{"formula": "bare TiN(100)", "case": "tricarbonyl(trimethylenemethane)ruthenium adsorbed on a full inhibitor layer of 1,2,4-triazole (bound by triazole → C2H2N3* + ½ H2; 5.6 per nm²), less one molecule per cell,, 1.78 nm² cell", "xc": "r2SCAN+rVV10", "shortest distance from the molecule's O to the surface's Ti [Å]": 2.63, "height of the precursor's Ru above the undisturbed layer's top heavy atom [Å]": 1.3, "net Bader charge of the adsorbed molecule [e]": 0.01}